{"compound": "N-on-O substitutional defect near the amorphous Al2O3/amorphous InGa3Zn2O8 heterointerface", "system": "0.7 Å into the amorphous Al2O3 from interface 1, at a site bonded to 3 Al", "method": "HSE06", "remark": "one site in one model; a metastable level; the glass itself may hold the carrier; a lower electronic state wasn't relaxed; includes a wider rearrangement of the stack; its depth differs with its charge; this method missed its lab check", "trap energy ET − EV for the +3/+2 transition, with respect to the a-InGa3Zn2O8 valence band [eV]": 0.74, "(+3/+2) charge transition level below the CBM of amorphous InGa3Zn2O8 [eV]": 2.12, "trap energy ET − EV for the +3/+2 transition, with respect to the a-Al2O3 valence band [eV]": 0.46, "(+3/+2) charge transition level below the CBM of amorphous Al2O3 [eV]": 4.97}
{"compound": "C on O's site near the interface of amorphous HfO2 on amorphous InGa3Zn2O8", "system": "6.8 Å into the amorphous InGa3Zn2O8 from interface 2", "method": "TASK", "remark": "one site in one model; a metastable level in HSE06; includes a wider rearrangement of the stack; the same calculation in HSE06 missed its lab check", "trap energy ET − EV for the +3/+2 transition, with respect to the a-InGa3Zn2O8 valence band [eV]": 1.12, "trap energy ET − EV for the +1/0 transition, with respect to the a-InGa3Zn2O8 valence band [eV]": 1.21}